Calculated properties

Hf3Zr2C4N in Cm, #8, under biaxial strain of -1% in the (100) plane | PBEsol | distance from Zr to its farthest first-shell neighbor 2.328 angstrom | lattice strain Δd/d0 of the (100) planes 0.513 %
ZrAlB4 in Pmmm, #47, under biaxial strain of +1% in the (001) plane | PBE | distance from Zr to its farthest first-shell neighbor 2.510 angstrom | lattice strain Δd/d0 of the (001) planes -0.414 %
HfZrTi2O8 in C222, #21, +3.6% [001] uniaxial strain | PBEsol | distance from Zr to its farthest first-shell neighbor 2.149 angstrom | avg. transverse strain εT -1.469 %
Hf2ZrTiO8 in P-4m2, #115, (001) biaxial strain, ε∥ = +2.4%, ε⊥ = 0 | LDA (remark: doubtful) | distance from Zr to its farthest first-shell neighbor 2.160 angstrom
CaZrCo4Si4 in C2/m, #12, -1.5% [010] uniaxial strain | PBEsol | distance from Zr to its farthest first-shell neighbor 3.080 angstrom | avg. transverse strain εT 0.454 %
HfZr3N4 in Cmmm, #65, under biaxial strain of +1.6% in the (010) plane | PBE | distance from Zr to its farthest first-shell neighbor 2.367 angstrom | lattice strain Δd/d0 of the (010) planes -0.610 %
MnP-type zirconium monotelluride, +0.5% [100] uniaxial strain | PBE | distance from Zr to its farthest first-shell neighbor 3.249 angstrom | avg. transverse strain εT -0.200 %
HfZr2TiO8 in C222, #21, +1.6% [001] uniaxial strain | PBEsol | distance from Zr to its farthest first-shell neighbor 2.159 angstrom | avg. transverse strain εT -0.674 %
monoclinic zirconium oxide, under biaxial strain of -0.8% in the (010) plane | PBEsol | distance from Zr to its farthest first-shell neighbor 2.242 angstrom | lattice strain Δd/d0 of the (010) planes 0.622 %
BaPbZr2O6 in Pmm2, #25, +0.5% [001] uniaxial strain | PBEsol | distance from Zr to its farthest first-shell neighbor 2.184 angstrom | avg. transverse strain εT -0.127 %
ZrW2MoN4 in P2/m, #10, under biaxial strain of -3% in the (001) plane | PBEsol | distance from Zr to its farthest first-shell neighbor 2.229 angstrom | lattice strain Δd/d0 of the (001) planes 1.587 %
Hf2ZrTiS8 in P2/m, +3% uniaxial strain along [010] | PBE+D3(BJ) | distance from Zr to its farthest first-shell neighbor 2.562 angstrom | avg. transverse strain εT -0.534 %